Calculated properties

Q: What does DFT-LDA give for Al₈P₇As (Cm)?
A: The harmonic mean of the directional hole effective masses is 0.322 mₑ.

Task: estimate the AM05 result for Cu₂GaAlO₄ (P3̄m1) (remark: doubtful).
Answer: harmonic mean of the directional hole effective masses 5.046 mₑ

Q: What does GGA-PBE give for a freestanding sheet of WMoS₄ (remark: doubtful)?
A: The harmonic mean of the directional hole effective masses is 0.486 mₑ.

Q: What does GGA-PBE give for SnWO5 (Pmc21) (remark: doubtful)?
A: The harmonic mean of the directional hole effective masses is 3.562 mₑ.

Q: What does LAK give for rutile GeO2 (P42/mnm) (-3% biaxial strain in the (001) plane, other dimensions held)?
A: The harmonic mean of the directional hole effective masses is 1.264 mₑ, the energy difference ΔE with respect to the unstrained lattice is 32.33 meV/atom and the average in-plane stress (σxx + σyy)/2 (tensile > 0) is -19.18 GPa.

Task: estimate the GGA-PBE result for B2S2Te (I41md) (remark: doubtful).
Answer: harmonic mean of the directional hole effective masses 0.853 mₑ

Q: What does GGA-PBEsol give for CsPbI3 (I4/mcm) (+3.6% uniaxial strain along [100], other dimensions held)?
A: The harmonic mean of the directional hole effective masses is 0.188 mₑ, the energy difference ΔE with respect to the unstrained lattice is 3.712 meV/atom and the σ (uniaxial, tension positive) is 0.703 GPa.

Task: estimate the GGA-PBEsol result for HfTiO₄ (R3̄m).
Answer: harmonic mean of the directional hole effective masses 0.635 mₑ

Q: What does GGA-PBE give for AlBAs₂ (R3m) (uniaxial strain ε = +2.4% along [11̄00]) (remark: doubtful: the gap is so narrow that the bands may be inverted)?
A: The harmonic mean of the directional hole effective masses is 0.175 mₑ.

Q: What does GGA-PBE give for Mg₃CdGe₄O₈ (Pm)?
A: The harmonic mean of the directional hole effective masses is 1.879 mₑ.

Task: estimate the vdW-DF2 result for SiGe (Imm2).
Answer: harmonic mean of the directional hole effective masses 0.144 mₑ

Task: estimate the r2SCAN+D3(BJ) result for SI (Aea2).
Answer: harmonic mean of the directional hole effective masses 0.651 mₑ

Q: What does r2SCAN meta-GGA give for CdZnTe₂ (Cm) (biaxially strained by +3% in the (001) plane)?
A: The harmonic mean of the directional hole effective masses is 0.309 mₑ and the average in-plane stress (σxx + σyy)/2 (tensile > 0) is 1.781 GPa.

Q: What does TPSS give for Cs₂AgSbCl₆ double perovskite (+3.6% shear deformation between [110] and [001]) (remark: doubtful)?
A: The harmonic mean of the directional hole effective masses is 0.431 mₑ.

Task: estimate the DFT-LDA result for Pb₂BiTaO₆ (Amm2) (+1.12% shear deformation between [001] and [100]).
Answer: harmonic mean of the directional hole effective masses 0.583 mₑ, energy difference ΔE with respect to the unstrained lattice -0.078 meV/atom and tangential stress -0.131 GPa

Q: What does PW91 give for BeCd₂S₂Se (P3m1)?
A: The harmonic mean of the directional hole effective masses is 0.353 mₑ.